Computed values

Formula & Space group & Method & Remark & Result \\
\hline
18H-SiC & - & DFT-r2SCAN & signs depend on the cell's orientation & r51 (ionic) -0.25 pm/V; r13 (ionic) -0.28 pm/V; r33 (ionic) 0.71 pm/V; r22 (ionic) 0.00 pm/V \\
hexagonal ZnSe & - & DFT-r2SCAN & signs depend on the cell's orientation & r33 (ionic) -0.24 pm/V; r13 (ionic) 0.23 pm/V; r51 (ionic) 0.20 pm/V \\
tetragonal silver cadmium indium sulfide (AgCd$_{2}$InS$_{4}$) & I-42m & r2SCAN and r2SCAN+rVV10 & signs depend on the cell's orientation & r63 (ionic) 1.65 pm/V; r41 (ionic) 1.47 pm/V \\
chalcopyrite AgGaSe$_{2}$ & - & r2SCAN and r2SCAN+rVV10 & signs depend on the cell's orientation & r41 (ionic) -0.86 pm/V; r63 (ionic) -0.58 pm/V \\
tetragonal Ca$_{4}$GeS$_{5}$ & I4 & DFT-r2SCAN & signs depend on the cell's orientation & r33 (ionic) -5.94 pm/V; r51 (ionic) -7.35 pm/V; r41 (ionic) 1.35 pm/V; r13 (ionic) -0.56 pm/V \\
rhombohedral MoTeSe & R3m & r2SCAN and r2SCAN+rVV10 & signs depend on the cell's orientation & r33 (ionic) 0.82 pm/V; r51 (ionic) 0.14 pm/V; r13 (ionic) 0.15 pm/V; r22 (ionic) 0.09 pm/V \\
TlBe2(BO3)F2 & R32 & DFT-r2SCAN & signs depend on the cell's orientation & r11 (ionic) -0.15 pm/V; r41 (ionic) 0.13 pm/V \\
MgCdTeSe & R3m & r2SCAN and r2SCAN+rVV10 & signs depend on the cell's orientation & r33 (ionic) -0.41 pm/V; r22 (ionic) -0.37 pm/V; r13 (ionic) -0.43 pm/V; r51 (ionic) -0.25 pm/V \\
orthorhombic CsNa$_{3}$P$_{4}$O$_{12}$·4H$_{2}$O & Imm2 & DFT-r2SCAN & signs depend on the cell's orientation & r13 (ionic) -1.10 pm/V; r42 (ionic) 0.79 pm/V; r51 (ionic) -0.42 pm/V; r23 (ionic) 0.30 pm/V; r33 (ionic) -0.42 pm/V \\
gamma-In$_{2}$Se$_{3}$ & P6$_{1}$ & r2SCAN and r2SCAN+rVV10 & signs depend on the cell's orientation & r33 (ionic) 1.68 pm/V; r13 (ionic) -1.41 pm/V; r51 (ionic) -0.18 pm/V; r41 (ionic) 0.04 pm/V \\
RbCd(NO2)3 & R3 & DFT-r2SCAN & signs depend on the cell's orientation & r33 (ionic) -0.34 pm/V; r13 (ionic) 0.04 pm/V; r51 (ionic) -0.24 pm/V; r41 (ionic) -1.07 pm/V; r11 (ionic) -0.01 pm/V; r22 (ionic) -0.05 pm/V \\
monoclinic ordered SiTe$_{1.5}$S$_{0.5}$ & Cm & r2SCAN and r2SCAN+rVV10 & signs depend on the cell's orientation & r11 (ionic) 0.12 pm/V; r33 (ionic) -0.31 pm/V; r31 (ionic) 0.01 pm/V; r42 (ionic) -0.13 pm/V; r23 (ionic) -0.18 pm/V; r13 (ionic) -0.37 pm/V \\